Simulation summary

A surface Ru atom (bonded to 6 Al and 4 Ru, and to I of the adsorbate; level with the adsorbate-free surface's top heavy atom; one of 4 alike) beside intact adsorbed TiI4 on pristine RuAl(110) (coverage 1.00 × 10¹⁴ cm⁻²) was studied in r2SCAN on r2SCAN+rVV10 geometries (remark: partly dissociated, with a bond stretched by over 18%; at best metastable, as a reacted form is lower), where its Bader charge of Ru (ground state) equals -1.78 e, its Bader charge of Ru (with the core hole, counting its charge) equals -1.61 e and its range of the initial-state Ru 3d5/2 shifts over the like atoms (highest less lowest) equals 0.17 eV. Within r2SCAN on r2SCAN+rVV10 geometries, a surface Ru atom (bonded to 9 Ru, and to Cl of the adsorbate; level with the adsorbate-free surface's top heavy atom; one of 4 alike) beside intact adsorbed HfCp2Cl2 on adsorbate-free Ru(0001) (coverage 0.99 × 10¹⁴ cm⁻²) (remark: at best metastable, as a reacted form is lower) is found to have a Bader charge of Ru (ground state) of 0.05 e and a Bader charge of Ru (with the core hole, counting its charge) of -0.23 e.